| Formula | Symmetry | Method | Result |
|---|---|---|---|
| BaCaMg2In4 | R-3m | r2SCAN meta-GGA | ΔH_f -0.40 eV/atom |
| TaV5Mo2 | I4/mmm, No. 139 | r2SCAN meta-GGA | average atomic basin volume of tantalum from Bader analysis 17.9 Å^3; average atomic basin volume of vanadium from Bader analysis 12.0 Å^3; average atomic basin volume of molybdenum from Bader analysis 19.0 Å^3 |